[DFT-PBEsol] CaH₁₂O₆Cl₂ (space group P321), S-on-O substitution (3-fold site), 1 out of 12: substitution energy E_sub = 3.31 eV
[PET-MAD-S 1.6 (machine-learned potential)] Au13Cu2 (space group P-1), In substituting for Au (site 6 of 7), 1 in 26: substitution energy E_sub = -0.32 eV